DFT results

compound	symmetry	theory	B0 [GPa]
monoclinic BaIn3Bi4	C2/m, #12	r2SCAN+rVV10	40
monoclinic C8H12N2O2	P2_1/c, #14	r2SCAN+rVV10	14
cubic AuZr4S8	F-43m, #216	r2SCAN	66
triclinic VBr3	P-1, #2	r2SCAN+U+rVV10	19
double perovskite NaSm2IrO6	-	r2SCAN	129
HfZrRhCu	Amm2	r2SCAN	147
tetragonal AgAlGeSe4	I-4, #82	r2SCAN+rVV10	37
monoclinic RbSm(CO3)2	C2/c, #15	r2SCAN	60
orthorhombic La3Ir3Ga	Cmcm, #63	r2SCAN	104
monoclinic Ca2MgPt2Al3	Cm, #8	r2SCAN	62
monoclinic Ca8Ir2Cu	Cm, #8	r2SCAN	31
orthorhombic RbBe4(BO3)3	Pnma, #62	r2SCAN	64